Task: estimate the r²SCAN result for Co₃Fe₅ [C2/m, #12].
Answer: first-neighbor distance r(Fe–Co) 2.44 Å

Task: estimate the r²SCAN result for Bi₃LiO₄Br₂ [Amm2, #38].
Answer: first-neighbor distance r(Li–O) 2.07 Å, first-neighbor distance r(Bi–O) 2.24 Å and first-neighbor distance r(Bi–Br) 3.35 Å

Q: What does r²SCAN give for NaS₃ [P2₁/c, #14]?
A: The shortest S–S bond length is 1.97 Å and the first-neighbor distance r(Na–S) is 2.86 Å.

Task: estimate the r²SCAN+rVV10 result for C₁₈H₁₀FeN₄ [P1̄, #2].
Answer: first-neighbor distance r(C–H) 1.08 Å, first-neighbor distance r(C–N) 1.16 Å, shortest C–C bond length 1.36 Å and first-neighbor distance r(Fe–C) 2.01 Å

Q: What does r²SCAN+rVV10 give for SrAgSb2 [Pnma]?
A: The first-neighbor distance r(Ag–Sb) is 2.81 Å, the shortest Sb–Sb bond length is 2.92 Å and the first-neighbor distance r(Sr–Sb) is 3.37 Å.

Task: estimate the r²SCAN result for Ni8Pt2Zn [C2/m].
Answer: shortest Ni–Ni bond length 2.44 Å, first-neighbor distance r(Ni–Zn) 2.48 Å and first-neighbor distance r(Ni–Pt) 2.50 Å

Q: What does r²SCAN+rVV10 give for YSeCl [Pmmn, #59]?
A: The first-neighbor distance r(Y–Cl) is 2.66 Å and the first-neighbor distance r(Y–Se) is 2.83 Å.

Q: What does r²SCAN give for CaGeP₂ [I4̄2d, #122]?
A: The first-neighbor distance r(Ge–P) is 2.31 Å and the first-neighbor distance r(Ca–P) is 2.89 Å.

Q: What does r²SCAN give for Ta5Cr4Ru [P4/mmm]?
A: The first-neighbor distance r(Ta–Cr) is 2.65 Å and the first-neighbor distance r(Ta–Ru) is 2.73 Å.

Q: What does r²SCAN give for Ir₂RhTi [P4/mmm, #123]?
A: The shortest Ir–Ir bond length is 2.72 Å and the first-neighbor distance r(Ti–Rh) is 2.72 Å.

Q: What does r²SCAN+U give for Sr₂CaCu₆B₆O₁₈ [C2, #5]?
A: The first-neighbor distance r(B–O) is 1.36 Å, the first-neighbor distance r(Cu–O) is 1.92 Å, the first-neighbor distance r(Ca–O) is 2.48 Å and the first-neighbor distance r(Sr–O) is 2.57 Å.

Q: What does r²SCAN give for Ni₂Mg₃Ca₂ [C2/m, #12]?
A: The first-neighbor distance r(Mg–Ni) is 2.62 Å and the first-neighbor distance r(Ca–Ni) is 2.95 Å.

Task: estimate the r²SCAN+rVV10 result for NpAg₂NaCl₈ [P1̄, #2].
Answer: first-neighbor distance r(Ag–Cl) 2.41 Å, first-neighbor distance r(Np–Cl) 2.57 Å and first-neighbor distance r(Na–Cl) 2.78 Å

Task: estimate the r²SCAN result for LiMgGe [Pmmn].
Answer: first-neighbor distance r(Li–Ge) 2.67 Å and first-neighbor distance r(Mg–Ge) 2.77 Å

Q: What does r²SCAN give for AgCrHfSe4 [Imma]?
A: The first-neighbor distance r(Ag–Se) is 2.57 Å, the first-neighbor distance r(Cr–Se) is 2.58 Å and the first-neighbor distance r(Hf–Se) is 2.67 Å.

Q: What does r²SCAN+rVV10 give for LiNa₂K₃I₆ [C2/m, #12]?
A: The first-neighbor distance r(Li–I) is 3.12 Å, the first-neighbor distance r(Na–I) is 3.22 Å and the first-neighbor distance r(K–I) is 3.43 Å.